r2SCAN on HSE06 geometries gives a substitutional fluorine impurity at the oxygen site complexed with a substitutional fluorine impurity at the oxygen site in rutile titanium(IV) oxide (charge 0, spin 1, about C2 symmetry, nucleus: Ti with 6 O at 2.00 to 2.03 Å, with the most spin, mean of 2 alike) (remark: not checked against measurements) a nuclear quadrupole coupling constant CQ of ⁴⁷Ti of 18.1 MHz.